With DD-RSH-CAM, we obtain for a P interstitial defect (P$_{\mathrm{i}}$) in monoclinic Al$_{3}$YN$_{4}$ in Cm, monoclinic (alloy with ordered site occupancies) (remark: this charge state isn't settled) a shortest P–N bond length, q = -1 of 1.66 Å. With DD-RSH-CAM, we obtain for a P interstitial defect (P$_{\mathrm{i}}$) in h-BN a shortest P–N bond length, q = +3 of 1.81 Å, a shortest P–N bond length, q = +2 of 1.84 Å, a shortest P–N bond length, q = +1 of 1.85 Å, a shortest P–N bond length, q = 0 of 1.88 Å, a shortest P–N bond length, q = -1 of 1.87 Å and a shortest P–B bond length, q = -2 of 1.96 Å. With DD-RSH-CAM, we obtain for P on the Si site (P$_{\mathrm{Si}}$) in beta-Si$_{3}$N$_{4}$ in P6$_{3}$/m, hexagonal a shortest P–N bond length, q = +1 of 1.65 Å, a distance of the P atom from the lattice site, charge +1 of 0.01 Å, a shortest P–N bond length, q = -1 of 1.71 Å, a distance of the P atom from the lattice site, charge -1 of 1.40 Å, a shortest P–N bond length, q = -3 of 1.77 Å and a distance of the P atom from the lattice site, charge -3 of 1.78 Å. Calculations on P on the N site (P$_{\mathrm{N}}$) in GaN with DFT-r2SCAN (remark: this charge state isn't settled) yield a shortest P–N bond length, q = +2 of 1.86 Å, a distance of the P atom from the lattice site, charge +2 of 0.51 Å, a shortest P–Ga bond length, q = 0 of 2.17 Å and a distance of the P atom from the lattice site, charge 0 of 0.02 Å.